We ran r2SCAN meta-GGA on cubic ScMnRh2 in Fm-3m and found that its interband ε2 (3 eV) is 15 and its interband ε2 (5 eV) is 12.